Simulation summary

Q: What does PBE+D3(BJ) give for a neutral vacant molybdenum site in ordered W0.5Mo0.5S1.5Se0.5 [P3m1] (24-atom cell)?
A: The average nearest-neighbor outward relaxation at the defect site is -0.001 Å and the maximum atomic displacement in the host lattice is 0.037 Å.